Task: estimate the r2SCAN result for Ag substituting for Al at the Σ3 (111)[1-10] symmetric tilt grain boundary in CsCl-type RuAl (substituting on the most compressed Al site, one solute atom per 0.62 nm²) (remark: not checked against measurements).
Answer: impurity segregation energy with respect to a substitutional lattice site in bulk RuAl (negative if bound) -0.59 eV

Task: estimate the r2SCAN result for Ni substituting for Ru at the coincidence interface of RuAl(110) with Ti-terminated TiN(111) (substituting on the most open Ru site, one solute atom per 1.64 nm², matched at 13:21 surface cells, rotated by 11.3°, TiN strained by 1.7% and -1.2%) (remark: not checked against measurements; an idealized interface, with no sites tried inside the TiN).
Answer: impurity segregation energy with respect to a substitutional lattice site in bulk RuAl (negative if bound) 0.52 eV